DFT results

Crystal, Symmetry, Method, Result
Rb2KZnF6, I4/m, r2SCAN, Bader partial charge averaged over Rb sites 0.91 e; Bader partial charge averaged over K sites 0.89 e; Bader partial charge averaged over Zn sites 1.71 e; Bader partial charge averaged over F sites -0.74 e
CaYRh2, Fm-3m, r2SCAN, Bader partial charge averaged over Ca sites 1.26 e; Bader partial charge averaged over Y sites 1.60 e; Bader partial charge averaged over Rh sites -1.43 e